Simulation summary

compound & symmetry & system & theory & remark & result \\
\hline
aluminium orthoborate (AlBO$_3$) & #182 & - & r2SCAN, of the electrons alone, at long wavelengths & - & optical anisotropy Δn 0.031; RI 1.760 \\
KSc$_3$Te$_4$ & #166 & - & r²SCAN & - & formation energy from the elements -1.4 eV/atom \\
Hf$_5$ON$_4$ & #87 & - & r²SCAN & - & shear modulus μ 139 GPa; Young's modulus (Y) 356 GPa \\
copper disulphide (CuS$_2$) & #160 & - & G₀W₀@r2SCAN & - & hot-electron lifetime at 2 eV (G0W0) 4.2 fs; G0W0 electron inelastic mean free path at 2 eV 2.5 nm; G0W0 electron inelastic mean free path at 5 eV 1.9 nm; hot-hole lifetime at 2 eV (G0W0) 2.7 fs; hot-hole inelastic mean free path λ$_h$ at 2 eV from one-shot GW 0.7 nm \\
Ca$_3$Al$_2$TiSn$_2$O$_{12}$ & #142 & - & r²SCAN & - & net spin moment 0.0 μB/atom \\
silicon sesquitelluride (Si$_2$Te$_3$) & #12 & temperature: 900, bands: hse06, carriers: electrons, doping: 19 & strained cells' levels (r2SCAN, without spin-orbit coupling) & - & electron deformation potential 0.8 eV \\
BaRe$_2$Os$_2$Si$_4$ & #12 & - & BEEF-vdW & - & average volume per atom 18 A^3/atom \\
diboron trioxide (B$_2$O$_3$) & #199 & at: H & r2SCAN, harmonic & - & softest optical mode frequency at the Γ point (r2SCAN, negative for an unstable mode) 36 cm⁻¹; max. phonon frequency at q = 0 (r2SCAN, without NAC) 1552 cm⁻¹; min. cell-doubling phonon freq. (r2SCAN, imaginary as negative) 5 cm⁻¹; r2SCAN imaginary soft-mode frequency (most negative value, 0 if none) 0 cm⁻¹; ω$_{max}$ (r2SCAN) 1579 cm⁻¹; avg. phonon freq. (DFT, r2SCAN) 716 cm⁻¹ \\
Li$_2$GeSiO$_2$N$_2$ & #31 & - & HSE & - & net spin moment 0.0 μB/atom \\
Pd$_4$BH$_3$ (210) & #55 & - & r²SCAN & perhaps lowered by a distortion & surface energy per unit area 0.8 J m⁻² \\
Ba$_2$Pb (11$\bar{2}$3) & #194 & - & r²SCAN & perhaps lowered by a distortion & surface energy per unit area 0.5 J m⁻² \\
α-molybdic anhydride & - & - & r2SCAN+D4 & - & shear modulus μ 45 GPa; Young's modulus (Y) 106 GPa \\
InBO$_2$ & #161 & - & r²SCAN & - & average volume per atom 16 A^3/atom \\
rhodium monoboride (RhB) & #216 & - & HSE06+D3 & - & formation energy from the elements 0.0 eV/atom \\
Cs$_3$TlSb$_2$ & #12 & - & r²SCAN & - & formation energy from the elements -0.5 eV/atom \\
B-type gadolinium disilicate & - & - & HSE & - & calculated smallest direct gap 6.50 eV \\
ScTiCN & #123 & - & r²SCAN & - & calculated band-gap energy 0.0 eV \\
ordered CdTe$_{0.5}$Se$_{0.5}$ (103) & #122 & - & r2SCAN+rVV10 & - & surface energy per unit area 0.6 J m⁻² \\
ordered In$_{0.5}$Ga$_{0.5}$S & #160 & - & TASK & - & calculated E$_g$^dir − E$_g$ (TASK) 0.00 eV \\
Co$_2$Al$_4$O$_9$ & #165 & temperature: 300 & r²SCAN & - & κ$_L$,c(300 K) from DFT (r2SCAN) + phonon BTE 38.27 W m-1 K-1 \\
Zn$_2$InGaAs$_2$S$_2$ & #6 & - & r²SCAN & - & net spin moment 0.0 μB/atom \\
Ca$_2$Ta$_2$O$_6$F (111) & #227 & - & GGA-PBEsol & perhaps lowered by a distortion & surface energy per unit area 0.8 J m⁻² \\
CsY$_4$BiTe$_4$ & #160 & - & r²SCAN & - & average volume per atom 34 A^3/atom \\
GaAlO3 & Cc & - & r²SCAN & - & net spin moment 0.0 μB/atom \\
Er$_2$BiThO$_4$ & #123 & - & r²SCAN & - & formation energy from the elements -3.4 eV/atom \\
In$_2$TiSe$_5$ (131) & #12 & - & r²SCAN & perhaps lowered by a distortion & surface energy per unit area 0.2 J m⁻² \\
yttrium monocarbide (YC) & #12 & - & a learned potential, on a structure that the potential relaxed and DFT didn't & - & volume of the MLFF-optimized structure without DFT optimization 18.89 A^3/atom; MLFF formation energy E$_{form}$ of the MLFF-optimised structure without DFT re-optimisation -0.363 eV/atom; energy relative to competing phases from a machine-learning potential, on a geometry optimized with the potential but not with DFT 100 meV per atom \\
NaPrSnS$_3$ & #156 & - & at 0 K, r2SCAN+rVV10 & - & largest clamped electro-optic coefficient 9.86 pm/V; max. n³r^S 157.2 pm/V; maximum clamped electro-optic figure of merit n³r/ε (ε along the field) 8.45 pm/V \\
Mn2FeAg3 & P4/nmm & - & r²SCAN & - & ρ$_{calc}$ 8.76 g cm⁻³; energy above the lowest-energy combination of other phases 74 meV per atom; cohesive energy per atom 3.23 eV/atom; electronic density of states at the Fermi level N(E$_F$) 0.49 per eV per atom \\
Ba$_5$YO$_6$ (131) & #12 & - & r²SCAN & - & surface energy per unit area 0.4 J m⁻² \\
MgCoMo$_4$O$_8$ & #216 & - & r2SCAN+U & - & net spin moment 0.0 μB/atom \\
rock-salt vanadium monohydride (100) & - & - & r²SCAN & - & vacuum work function 4.3 eV \\